{"formula": "PF2 on the Co/Si-terminated (110) surface of CoSi2", "xc": "rev-vdW-DF2", "shortest bond from adsorbate P to surface Co [Å]": 2.09, "shortest bond from adsorbate P to surface Si [Å]": 2.28, "F-P bond length within the adsorbate [Å]": 1.60}